First-principles data

Task: estimate the r2SCAN+rVV10 result for C₁₅H₁₅ClCuN₃ (Cmc2₁).
Answer: d_NN(H–C) 1.08 Å, d_NN(N–C) 1.35 Å, d_NN(N–Cu) 1.98 Å and d_NN(Cu–Cl) 2.43 Å

Q: What does r²SCAN give for Mg4 Si2 Sr1 (P4₂/mnm)?
A: The d_NN(Mg–Si) is 2.78 Å and the d_NN(Sr–Si) is 3.37 Å.

Q: What does r2SCAN+U+rVV10 give for Br8 Na6 V1 (Fm3̄m)?
A: The d_NN(V–Br) is 2.69 Å and the d_NN(Na–Br) is 2.92 Å.

Task: estimate the r2SCAN+rVV10 result for RbNaYCl5 (C2/c).
Answer: d_NN(Na–Cl) 2.61 Å, d_NN(Y–Cl) 2.62 Å and d_NN(Rb–Cl) 3.22 Å